Na5LiNi2(CO3)2(PO4)2 [Pm] | r²SCAN+U shifted to the HSE06 gap | optical absorption edge at 1 μm⁻¹ (direct transitions only) 5.44 eV | calculated onset–gap separation (E_onset − E_gap) 0.06 eV | optical absorption edge at 10 μm⁻¹ (direct transitions only) 5.85 eV | linear absorption coefficient (direct transitions, 589 nm) 0.00 per μm | ideal solar cell efficiency η (thickness L = 0.5 μm, direct absorption) 0.0 %